According to transition-state theory on HSE06-D3(BJ)//r²SCAN+rVV10, the reaction B(C2H5)3(g) + H* → B(C2H5)2* + C2H6(g) (exchange with a surface group; the molecule's C atom bonds to the surface group's H atom, and the rest of the molecule stays on the surface) at a surface N adatom on H-covered InN(0001)-2×2 with N adatoms (1.30 nm² cell) (remark: not checked against measurements) has a log10 of the rate constant of crossing the barrier in s⁻¹ (from the adsorbed state, 400 °C) of -1.0, a log10 of the rate constant of crossing the barrier in s⁻¹ (from the adsorbed state, 550 °C) of 1.7 and a log10 of the rate constant of crossing the barrier in s⁻¹ (from the adsorbed state, 700 °C) of 3.5. According to PBEsol, Fe2 supported on 4H-SiC(0001) with one H bonded to every surface Si atom (lowest form found, including any reaction with the surface) (remark: the same calculation in r2SCAN+rVV10 missed its lab check; it reacts with the surface, and a lower structure may well be missing) has a binding energy per atom against isolated adatoms (positive if bound) of 0.47 eV, an energy per atom relative to the bulk metal of 2.20 eV and a binding energy per atom against free atoms (positive if bound) of 3.46 eV. According to harmonic transition-state theory on r²SCAN+rVV10//rev-vdW-DF2, AlF<sub>2</sub>* → AlF* + F* on Rh(100) (remark: the same calculation in rev-vdW-DF2 missed its lab check on barriers) has a log10 of the forward rate constant in s⁻¹ (200 °C) of 3.5, a log10 of the forward rate constant in s⁻¹ (300 °C) of 5.1, a log10 of the forward rate constant in s⁻¹ (400 °C) of 6.2 and a log10 of the backward rate constant in s⁻¹ (300 °C, per site at unit coverages) of 9.1. According to ωB97M-V//ωB97X-D3(BJ), the formation of IrH(CH<sub>2</sub>CHCH<sub>2</sub>)(CH<sub>3</sub>O)(CO)<sub>3</sub> from Ir(CH<sub>2</sub>CHCH<sub>2</sub>)(CO)<sub>3</sub> and CH<sub>3</sub>OH by gas-phase oxidative addition (remark: this method missed its lab check on activation energies) has an activation enthalpy at 298 K (from separated reactants, singlet path) of 189.9 kJ/mol. According to PBEsol, Ti on the Al site at the coincidence interface between Al<sub>3</sub>Sc(111) and N-terminated TaN(0001) in the WC structure (one solute atom per 0.87 nm², matched at 1:4 surface cells, rotated by 0°, TaN strained by -1.6% and -1.6%) (remark: the same calculation in r2SCAN missed its lab check; an idealized interface, with no sites tried inside the TaN; a lower, rearranged form isn't counted; the conductor would break within itself first; the fracture surfaces are metastable) has a Rice-Wang change in the work of separation per solute atom (negative if embrittling) (solute on the Al3Sc fracture surface) of 1.47 eV. At the r²SCAN+rVV10 level, a surface C atom (bonded to H and 3 C; 0.1 Å above the adsorbate-free surface's top heavy atom) beside reacted SiH4 (split into SiH3 (on C) and H (on C)) on unpassivated diamond (100) 2×1 with symmetric dimers (coverage 0.99 per nm²) (remark: other products may be lower) shows a bond length C-H of 1.09 Å, a shortest bond length C-C of 1.53 Å and a longest bond length C-C of 1.63 Å. At the LAK ΔSCF on r²SCAN geometries level, an In atom (with a share of the trapped electrons; neighbours O at 2.25, 2.26, 2.34, 2.34 and 2.43 Å; nearest metal Zn at 2.97 Å; 2.41 Å from the defect) at interstitial H (charge -1; as a hydroxyl; nearest metals Zn at 2.4 Å, In at 2.4 Å, Zn at 2.4 Å, In at 2.5 Å and Zn at 2.9 Å) in amorphous mixed oxide of indium, gallium and zinc in the atomic proportions 5:1:6 (remark: not checked against measurements; a learned potential made the glass; the structure isn't a minimum in HSE06; it may ionize in a larger cell; metals trap two of the electrons, and in HSE06 such forms are almost never as stable as charge +1; without the cell's charged background, about 0.2 eV higher per unit of positive charge) shows a core-level In 3d binding-energy shift (relative to its element's mean in the defect-free film) of -0.73 eV. At the binary-encounter-Bethe (BEB) theory on Hartree-Fock orbitals with an ωB97M-V threshold level, gaseous BrNO (name: nitrosyl bromide) (remark: this method missed its lab check) shows a peak total electron-impact ionization cross section of 6.76 Å². At the LAK on r²SCAN geometries level, an O atom (bonded to 1 In, 1 Ga and 1 Zn; 2.91 Å from the defect) at an O vacancy holding one H (charge -1; as H on metal; the missing O was bonded to 1 In, 1 Ga and 1 Zn; nearest metals Zn at 1.7 Å, In at 2.0 Å, Ga at 2.6 Å, Ga at 3.4 Å and Ga at 3.6 Å) in a-InGaZnO<sub>4</sub> model prepared by cooling at 3 K/ps (remark: such values missed their lab check; a learned potential made the glass; metals trap two of the electrons, and in HSE06 such forms are almost never as stable as charge +1) shows a quadrupole coupling C_Q of ¹⁷O of 4.82 MHz. According to LAK on r²SCAN geometries, an O atom (bonded to 3 In and 1 Zn; 3.21 Å from the defect) at an O vacancy (charge +2; the missing O was bonded to 3 In; nearest metals In at 2.3 Å, In at 2.5 Å, In at 2.8 Å, In at 3.2 Å and In at 3.2 Å) in amorphous oxide of In and Zn in the atomic ratio 5:1 (remark: such values missed their lab check; a learned potential made the glass) has a quadrupole coupling C_Q of ¹⁷O of -2.83 MHz. At the HSE06 on r²SCAN+rVV10 geometries level, an untwisted (0°) GaS bilayer with AbbA BccB interlayer registry (under a vertical pressure of 8 GPa, sites lettered from the bottom, anions in capitals) (remark: not checked against measurements) shows a valence band maximum relative to the vacuum above (at 0.12 of the way from Γ to M) of -6.038 eV, a share of the valence band maximum on layer 1 from the bottom of 50 %, a share of the valence band maximum on layer 2 from the bottom of 50 %, a conduction band minimum relative to the vacuum above (at M) of -3.685 eV, a share of the conduction band minimum on layer 1 from the bottom of 43 % and a share of the conduction band minimum on layer 2 from the bottom of 57 %. According to r2SCAN, GaAlAs<sub>2</sub> in the P-4m2 structure with 12.5% C occupancy of the Al sublattice (1.4×10²¹ cm⁻³) (ordered alloy, periodic array of neutral dopants, at the undoped r2SCAN lattice, no spin-orbit coupling) (remark: not checked against measurements) has a magnetic moment per dopant of 0.32 μB, a magnetic moment on C of 0.05 μB and a magnetic moment on C's neighbors of 0.06 μB. At the B3LYP-D4/C-PCM level, TS1 (GaF<sub>2</sub>(H<sub>2</sub>O)-NHGa(OH)<sub>2</sub>(H<sub>2</sub>O) + HCl, Ga–N cleavage, GaN cluster model, aq.) (3 further explicit waters, etchant at 1 mol/L, its parts already together, a path on which the metal first binds the new group; at this point: Ga-Cl forms) shows a Ga-N distance (bond to the leaving group) of 1.962 Å, a magnitude of the imaginary frequency of 66 cm-1, a Ga-Cl distance (forming bond) of 2.897 Å and an angle between the forming bond and the bond to the leaving group of 80 degrees. At the r²SCAN+rVV10 level, a C atom (in C2H6Ga; bonded to 3 H and Ga; one of 2 alike) of the adsorbed product of the step O-H* + GaMe3 → O-GaMe2* + CH4 on hydroxylated (-111) facet of m-HfO<sub>2</sub> bearing 2.3 terminal and 2.3 bridging OH groups plus 2.3 adsorbed H<sub>2</sub>O per nm² (coverage 0.76 per nm²) (remark: the product may have lower forms) shows a bond length C-H of 1.09 Å, a bond length C-Ga of 1.96 Å and a height above the adsorbate-free surface's top heavy atom of 2.3 Å. At the HSE06 ΔSCF on r²SCAN+rVV10 geometries level, a Se atom (in HSe; bonded to H, and to 2 Zr of the surface) of reacted H2Se (split into HSe (on Zr) and H (on O)) on clean m-ZrO<sub>2</sub>(-111) (coverage 0.75 per nm²) (remark: not checked against measurements; other products may be lower) shows a core-level Se 3d5/2 binding-energy shift (relative to Se bonded to 2 H in gaseous H2Se) of -3.17 eV. At the r²SCAN+rVV10 level, a bilayer of GaSe-type GaInS2 (S-Ga-In-S from the bottom) on HfSe2 with its upper layer shifted 5/6 of the cell's long diagonal from AbC CaaC stacking (sites lettered from the bottom, anions in capitals, strained to a common lattice, AbC AbbA is at 1/3) (remark: not checked against measurements) shows an energy relative to AbC AbbA stacking of 52.07 meV per unit cell, an interlayer spacing between the facing atomic planes of 3.518 Å and an electrostatic potential step (vacuum above minus below) of -317.6 mV. At the harmonic transition-state theory on r²SCAN+rVV10//rev-vdW-DF2 level, the reaction TaBr<sub>5</sub>* + H* → TaBr<sub>4</sub>* + HBr* on Al-terminated Al<sub>3</sub>Ta(110) precovered with 17.2 H per nm² (1.4 nm² cell) (remark: the same calculation in rev-vdW-DF2 missed its lab check on clean surfaces' barriers; the surface itself rearranges; the layer rearranges into a higher form than its reference, and a lower one may exist; it may split as it lands; the barrier may be too high, as the path starts above the reactants' lowest state; close to its periodic image, so may depend on the cell's size; the search may have missed a lower arrangement of the layer; may include a further rebuilding of the surface; the path's real top is probably higher; only an estimate, as no saddle converged; may be too fast, as any rise to the separated fragments isn't counted) shows a log10 of the forward rate constant in s⁻¹ (200 °C, per site at unit coverages) of -24.1, a log10 of the forward rate constant in s⁻¹ (300 °C, per site at unit coverages) of -17.5 and a log10 of the forward rate constant in s⁻¹ (400 °C, per site at unit coverages) of -12.9. According to rev-vdW-DF2, Al(CH<sub>2</sub>CHCH<sub>2</sub>)I<sub>2</sub>/Ni<sub>2</sub>Al<sub>3</sub>(10-11) (Al-terminated) has a shortest bond from adsorbate Al to surface Al of 2.55 Å, a shortest bond from adsorbate C to surface Al of 2.02 Å, a shortest bond from adsorbate I to surface Al of 2.78 Å, a C-C bond length within the adsorbate of 1.54 Å, a Al-C bond length within the adsorbate of 1.99 Å and a longest Al-I bond length within the adsorbate of 2.87 Å. According to PBEsol on r²SCAN geometries, the recoil ejection of OH from the surface of α-cristobalite SiO<sub>2</sub>(101) with 4.9 F per nm², after adding 0.6 HF per nm² (kick along the outward normal to the group OH as a whole, which has 1 O-Si bond to the surface and whose O lies 0.61 Å below the highest atom, 1.63 nm² cell at 0 K) (remark: not checked against measurements) has a frozen-atom removal energy (to take neutral OH far away with every atom frozen) of 6.27 eV. At the r²SCAN with semicore states level, an O atom (bonded to 3 Ga at 1.85 to 2.02 Å) in amorphous mixed oxide of indium, gallium and zinc in the atomic proportions 2:3:1 (defect-free, quenched sample 8) (remark: such values missed their lab check; a learned potential made the glass) shows a quadrupole coupling C_Q of ¹⁷O of 3.41 MHz. At the r²SCAN-D4/SMD//B3LYP-D4 with no outer waters level, the aqueous conversion of [Ce(H2PO4)2(H2O)6]⁺ (square antiprismatic, doublet, ligand bound by 2 phosphoryl O, protonated at phosphoryl O ×4) to [Ce(H2PO4)2(H2O)5]⁺ (pentagonal bipyramidal, doublet, ligand bound by 2 phosphoryl O, protonated at phosphoryl O ×4) (balanced by liquid water; ligand, in any protonation state: phosphate) (remark: not checked against measurements; Ce's f orbital was held fixed, which can move it by several kJ/mol) shows a standard Gibbs energy change at 25 °C of 17.0 kJ/mol. At the HISS level, interstitial H defect near the a-Al<sub>2</sub>O<sub>3</sub>/β-Ga<sub>2</sub>O<sub>3</sub> interface with (-201) orientation (4.2 Å into the amorphous Al2O3 from interface 2, bonded to 1 O at charge +1, bonded to 2 Al at charge -1) (remark: one site in one model; a metastable level in HSE06; its depth differs with its charge; the same calculation in HSE06 missed its lab check) shows a transition level above valence band of β-Ga2O3 (0/-1) of 4.15 eV. At the PBEsol level, randomly placed Nb atoms on Mo sites in cubic Mo in Im-3m, No. 229 (25.0 per 100 lattice sites) shows a root-mean-square displacement of the atoms from their lattice sites of 0.04 Å and a largest principal strain against the perfect crystal at equal volume (in any cell, uncertain by up to 2 points) of 0.1 %. According to rev-vdW-DF2, an ordered monolayer of the phosphonic acid C11H25O3P (R-PO(OH)2 → RPO3H* + ½ H2, R = undecyl) on bare Ni(111) surface (3.85 molecules per nm², 1 per cell) has a number of gauche bonds in the tails of 0 per cell, a mean number of bonds to the surface of 2 per molecule and a mean bond length from the molecule's O to the surface's Ni of 1.98 Å.